DFT results

[DFT (r2SCAN)] YCuAsI (space group P-3m1, no. 164): static dielectric constant κ = 12.0
[r²SCAN+rVV10] intermetallic NiIr5 (space group P-6m2, no. 187) (remark: the magnetic order is undecided): magnetization M = 0.00 μ_B/atom
[the Wannier-Mott model (on r²SCAN's masses and permittivity)] orthorhombic PbBr2: Wannier exciton Bohr radius aX = 8.0 angstrom, exciton binding energy Eb (Wannier–Mott model) = 0.159 eV
[r²SCAN+rVV10] gold selenide (Au2Se) (space group P4/nmm, no. 129): cell volume per atom = 24.0 A^3/atom
[r²SCAN+rVV10] Cd3PCl3 (space group P-3m1, no. 164): calculated band-gap energy = 2.36 eV; vs experiment: Cd3PCl3 (phase not stated): optical gap = 2.7 eV (UV-visible absorption)
[r²SCAN+rVV10] LiIn2Se3I (space group Cm, no. 8): magnetization M = 0.00 μ_B/atom
[DFT (r2SCAN)] LaGe2O5F (space group Cm, no. 8): ρ_calc = 5.63 g/cm^3, ΔE vs. competing phases = 48 meV/atom, cohesive energy = 5.55 eV/atom
[hybrid DFT (HSE06)] K2NbO3(OH) (space group Pc, no. 7): calculated Eg (direct) = 4.25 eV
[DFT (r2SCAN)] yttrium zirconium germanide (YZrGe) (space group I4/mmm, no. 139): magnetization M = 0.25 μ_B/atom
[r²SCAN+rVV10] ordered Hg0.5Cd0.5CrO4 (space group C2/m, no. 12): formation energy per atom = -1.54 eV/atom
[r²SCAN+rVV10] RbCaBi (space group P4/nmm): magnetization M = 0.00 μ_B/atom
[r²SCAN, for the best-conducting or the mean polarisation] calcium gallium nitride (Ca5Ga2N4) (space group Cmce, no. 64): lowest plasmon excitation energy (polarization-averaged or polarized along the best-conducting direction) = 1.55 eV
[DFT (r2SCAN)] strontium palladium hydride (Sr2PdH4) (space group I4/mmm, no. 139): cell volume per atom = 15.0 A^3/atom
[r²SCAN+rVV10] Ge2OF2 (space group P-1, no. 2): ρ_calc = 4.18 g/cm^3, cohesive energy = 4.38 eV/atom
[r²SCAN+rVV10] bismuth antimonide (BiSb2) (space group P-3m1, no. 164): cell volume per atom = 32.4 A^3/atom
[hybrid DFT (HSE06)] potassium lutetium selenide (KLuSe2) (space group R-3m, no. 166): cell volume per atom = 28.2 A^3/atom
[r²SCAN+rVV10] Tl2PdBr3F (space group Amm2, no. 38): formation energy per atom = -0.97 eV/atom
[r²SCAN+rVV10] PbGeS2 (space group Pmc21) (remark: without LO-TO splitting): maximum zone-center phonon frequency (no LO-TO splitting) = 340 cm^-1
[r²SCAN+rVV10] Hg2As3Cl (space group C2/c, no. 15): magnetization M = 0.00 μ_B/atom
[hybrid DFT (HSE06)] Ba2MgB2S6 (space group R-3m): calculated band-gap energy = 1.62 eV
[r²SCAN+rVV10 with independent particles and G0W0's gap, at long wavelengths] lithium titanium sulfide (Li2TiS3) (space group Fddd, no. 70), gap: G0W0, wavelength: 589, thickness: 500: long-wavelength refractive index (IPA) = 2.93, static birefringence Δn (IPA) = 0.161
[DFT (r2SCAN)] potassium lithium beryllium hydride (KLiBeH4) (space group P63, no. 173): ρ_calc = 1.13 g/cm^3, ΔE vs. competing phases = 6 meV/atom, cohesive energy = 2.59 eV/atom
[optB86b-vdW] sodium niobium bromide (NaNbBr8) (space group P-1, no. 2), no spin: ρ_calc = 3.78 g/cm^3
[HSE06 with spin-orbit coupling] silver gold bromide (AgAuBr2) (space group C2/m, no. 12): Eg,dir − Eg (HSE06+SOC) = 0.17 eV, HSE06 energy gap without minus with spin-orbit interaction = 0.16 eV
[r²SCAN+rVV10] sodium aluminum telluride (NaAlTe2) (space group I4/mcm, no. 140): cell volume per atom = 28.7 A^3/atom
[Boltzmann equation in PET-MAD, on a structure that the potential relaxed and DFT didn't] TiPN3 (space group Cc, no. 9), temperature: 300: off-diagonal share of the lattice thermal conductivity at 300 K in an MLIP-based BTE calculation = 3 %, Γ_4ph/Γ_total of heat-carrying modes (300 K, BTE, ML potential) = 6 %, phonon mean free path at 50% cumulative lattice thermal conductivity at 300 K (BTE, machine-learning potential) = 34.3 nm
[DFT (r2SCAN)] thallium aluminum tungsten oxide (TlAlW2O8) (space group P-3m1, no. 164): formation energy per atom = -2.36 eV/atom
[a learned potential, Reuss's bound at 300 K, on a structure that the potential relaxed and DFT didn't] strontium tantalum nitride (SrTaN2) (space group R-3m, no. 166): KR (300 K, MLIP) = 190.5 GPa
[hybrid DFT (HSE06)] cesium bismuth tin selenide (CsBiSnSe3) (space group P3m1, no. 156): calculated Eg (direct) = 1.06 eV
[at 1064 nm, r²SCAN carried to HSE06's gap by Miller's rule] Li6TiSi2O9 (space group Cmc21), wavelength: 1064: largest effective nonlinear optical coefficient d_eff under phase matching at 1064 nm = 0.16 pm/V, squared phase-matched non-linear coefficient over refractive index cubed at 1064 nm = 0.01 pm²/V², powder SHG coefficient at 1064 nm = 0.62 pm/V, largest nonlinear optical coefficient d at 1064 nm with all waves polarised in the same direction = 1.49 pm/V
[DFT (r2SCAN)] intermetallic Na9Li16Lu6Ir5 (space group Pmm2, no. 25): magnetization M = 0.00 μ_B/atom
[vdW-DF3-opt2] SbOI (space group P4/nmm, no. 129): ρ_calc = 6.33 g/cm^3, ΔE vs. competing phases = 17 meV/atom